DFT results

Q: What does r2SCAN+rVV10 give for a surface O atom (bonded to 3 Hf, and to W of the adsorbate; 1.3 Å below the adsorbate-free surface's top heavy atom) beside the adsorbed product of the step O-H* + W(NtBu)2(NMe2)2 → O-W(NtBu)2(NMe2)* + HNMe2 on hydroxylated m-HfO₂(1̄11) slab with 2.3 singly coordinated and 2.3 bridge-bonded OH groups per nm² of surface (surface coverage 0.76 nm⁻²) (remark: the product may have lower forms)?
A: The min. O-Hf bond distance is 2.17 Å, the d_max(O–Hf) is 2.24 Å and the O(surface)-W(adsorbate) bond distance is 2.18 Å.